Computed values

wurtzite ZnO (P63mc), Ru on Zn's site, net spin 0 μB at charge +2 and 1 μB at charge +1, in a metastable form at charge +1 by DD-r²SCAN + one-dimensional multiphonon theory with HSE06 coupling (remark: a lower electronic state was found; the carrier changes its orbital on the way; from an extrapolated curve; other routes probably dominate; such values missed their lab check badly, and real capture can be far faster) => direct nonradiative multiphonon electron capture cross section at T = 300 K, initial charge state +2 8.9e-15 cm²
MgO (Fm-3m), N on O's site next to Na on Mg's site, charge +1, spin 1/2, about Cs symmetry, nucleus: N with 1 O at 1.46 Å, 4 Mg at 1.96 to 2.38 Å and 1 Na at 2.70 Å, part of the defect and with the most spin by HSE06 (remark: this charge is never the stable one) => isotropic hyperfine parameter A$_{iso}$ of ¹⁴N 21.9 MHz, dipolar hyperfine coupling T of ¹⁴N (A∥ = A$_{iso}$ + 2T) 38.5 MHz, ¹⁴N quadrupole coupling constant e²qQ/h -9.10 MHz, quadrupolar asymmetry parameter η$_{Q}$ 0.47, net unpaired spin inside the atomic Voronoi polyhedron 0.738 electrons, l = 0 projected spin population in the atom's PAW sphere 0.018 electrons
am-In$_{2}$O$_{3}$, In atom (bonded to 5 O at 2.06 to 2.21 Å), defect-free, melt-quenched sample 7 by HSE06 on r²SCAN geometries (remark: such values missed their lab check, which had only other elements; a learned potential made the glass) => C_Q (e²qQ/h) of ¹¹⁵In -200 MHz
Si (001) (2×1 phase, H-capped elsewhere), band of the Si-H stretch of SiH bonded to Cl and two Si (one mode per cell) at the reacting site before the step Cl* + H* → HCl(g) (with both atoms from the first of two neighbouring top atoms that aren't dimerised (SiH-Cl and SiH-H); each site atom also has an outer H), cell area 2.4 nm² by r²SCAN+rVV10 (remark: not checked against measurements) => per-cell infrared absorption intensity for light polarized normal to the surface 0.3 km/mol